{"formula": "amorphous SiO2 with 4.1 OH per nm²", "case": "MoCl5 adsorbed on a full inhibitor layer of bis(dimethylamino)dimethylsilane (bound by SiMe2(NMe2)2 + H* → SiC4H12N* + C2H7N; 2.1 per nm²), less one molecule per cell,, 1.45 nm² cell", "xc": "HSE06-D3(BJ)//r2SCAN+rVV10", "remark": "not checked against measurements; a better pose may have been missed; one patch of a glass that a learned potential made; the reference layer relaxed to a lower form; the slab has a lower form", "adsorption energy for molecular (undissociated) adsorption, negative if favourable [eV]": -0.83}